Compound, Space group, System, Functional, Result
LaYSc2O6, P-3m1, +5.4% shear strain between [11-20] and [0001], GGA-PBEsol, strain-induced change in total energy 10.46 meV per atom; stress in shear 4.417 GPa
SnGeO4, "P21/c, no. 14", (001) in-plane biaxial strain of +2%, MACE-MPA-0 (machine-learned potential), strain-induced change in total energy 8.124 meV per atom; mean in-plane stress σ_∥ (positive = tensile) 5.614 GPa